Simulation summary

HSE gives defect complex V_O + 2 H near the heterointerface of an amorphous HfO2 film on amorphous InGaZnO4 (6.3 Å deep in a-InGaZnO4, measured from interface 1) (remark: one site in one model; a nearby site is lower; a lower state of another sort isn't counted; a lower structure may be missing; the passivant doesn't stay bonded at the defect; includes a wider rearrangement of the stack; not checked against measurements) a dissociation energy into 2 separate interstitial H atoms 5.8 Å into amorphous InGaZnO4 (positive if bound), Fermi level at the valence band maximum of amorphous InGaZnO4 of -0.75 eV and an E_bind (>0 if bound) with respect to 2 separate H_i at 5.8 Å inside a-InGaZnO4, E_F at the a-InGaZnO4 mid-gap of -0.75 eV.